DFT results

tetragonal TiPbO₃ / r²SCAN / hole conductivity effective mass (directional harmonic mean) 0.521 m_0
orthorhombic ZrHfSr₂O₆ (Pmm2) / PBEsol (remark: doubtful) / hole conductivity effective mass (directional harmonic mean) 1.370 m_0
Cd3Mg3SSe5 (P3m1) / WC / hole conductivity effective mass (directional harmonic mean) 0.413 m_0
triclinic SnSi₃O₈ (P1), at the lattice parameters of Si₃GeO₈ / r²SCAN (remark: doubtful) / hole conductivity effective mass (directional harmonic mean) 3.622 m_0
monoclinic Sn₃CaO₄ (Cm) / rev-vdW-DF2 / hole conductivity effective mass (directional harmonic mean) 1.162 m_0
trigonal Al₃PAsSb (P3m1) / WC / hole conductivity effective mass (directional harmonic mean) 0.235 m_0
monoclinic ZnMgSe₂ (Cm), uniaxial strain ε = -2.4% along [001] / PBEsol / hole conductivity effective mass (directional harmonic mean) 0.385 m_0 / E(ε) − E(0) 2.422 meV atom⁻¹ / longitudinal stress in uniaxial tension (+) or compression (−) -1.271 GPa
monoclinic Cs₂Ge₂Cl₃Br₃ (Cm) / PBEsol / hole conductivity effective mass (directional harmonic mean) 0.082 m_0 / Hill shear modulus 9.83 GPa / Hill Young's modulus E_H 24.41 GPa / isotropic Poisson ratio (VRH) 0.241 / longitudinal acoustic velocity (polycrystalline average) 2.707 km s⁻¹
geikielite (MgTiO3) (R-3), -3% uniaxial strain along [11-20], other dimensions held / PBEsol (remark: doubtful) / hole conductivity effective mass (directional harmonic mean) 1.671 m_0
Cd2AlNbS6 (R3), +0.75% biaxial strain in the (11-20) plane / PBE (remark: doubtful) / hole conductivity effective mass (directional harmonic mean) 0.409 m_0
CuAu-ordered AlGaAs₂ (P4̄m2), uniaxial strain ε = +3% along [100] / LDA / hole conductivity effective mass (directional harmonic mean) 0.154 m_0 / E(ε) − E(0) 6.755 meV atom⁻¹ / longitudinal stress in uniaxial tension (+) or compression (−) 3.210 GPa
monoclinic Al₃GaIn₂N₆ (Cm), -2.4% biaxial strain parallel to (001) / PBE (remark: doubtful) / hole conductivity effective mass (directional harmonic mean) 1.087 m_0
LiAlO2 (P41212) / LDA / hole conductivity effective mass (directional harmonic mean) 2.475 m_0
h-BN (P63/mmc), -0.8% uniaxial strain along [1-100] / r²SCAN (remark: doubtful) / hole conductivity effective mass (directional harmonic mean) 1.242 m_0
monoclinic Ga₃InSe₄ (Cm), +0.8% biaxial strain parallel to (100) / r2SCAN+D3(BJ) / hole conductivity effective mass (directional harmonic mean) 0.259 m_0 / E(ε) − E(0) 1.063 meV atom⁻¹ / mean in-plane stress σ_∥ (positive = tensile) 0.875 GPa
monoclinic GaScN₂ (Cm) / LDA / hole conductivity effective mass (directional harmonic mean) 0.519 m_0